Formula & Space group & experimental value & Functional & Remark & Result \\
\hline
orthorhombic MoW & Cmme & - & PBEsol & - & D(E) averaged from about 0.2 eV below to about 0.2 eV above E$_{F}$ 0.551 states/eV per atom; Fermi-surface average of v$_{F}$ 7.276 10⁵ m/s; VRH shear modulus G 142.6 GPa; Young's modulus (Voigt–Reuss–Hill average) 369.7 GPa; Poisson's ratio (Hill) 0.296; longitudinal wave velocity of the polycrystalline aggregate 5.741 km/s \\
rhombohedral PbS$_{4}$Sb$_{2}$ & R$\bar{3}$m & PbS4Sb2 (zinckenite, P63): density 5.21 g/cm³ (natural mineral, specific gravity) & r²SCAN+rVV10 & - & calculated density 5.535 g/cc; mean nearest-neighbour distance 2.772 Å; unit-cell parameter a 3.965 Å; unit-cell parameter c 38.28 Å; ⟨d$_{NN}$⟩ (Sb site, 6-fold coordination) 2.785 Å \\
tetragonal O$_{2}$Pb$_{3}$Y$_{6}$ & I4/mmm & - & MACE-MPA-0 (machine-learned potential) & - & mean atomic volume 25 Å³/atom \\
orthorhombic Bi$_{2}$BrIS$_{2}$ & Pmm2 & - & rVV10 & doubtful: it relaxed to a cell whose proportions differ from the given one's by over 8% & computed bandgap energy 1.2 eV \\